Simulation summary

With PBEsol on r²SCAN+rVV10 geometries, we obtain for perovskite-type NaTaO3 ((001) film at -2% biaxial strain, space group Pnma, pseudocubic axes a ≤ b) (remark: not checked against measurements) a mean Born effective charge Z*_aa of Na of 1.06 e, a mean Born effective charge Z*_bb of Na of 1.06 e, a mean Z*_cc(Na) of 1.07 e, a mean Born effective charge Z*_aa of Ta of 8.25 e, a mean Born effective charge Z*_bb of Ta of 8.25 e and a mean Z*_cc(Ta) of 8.25 e.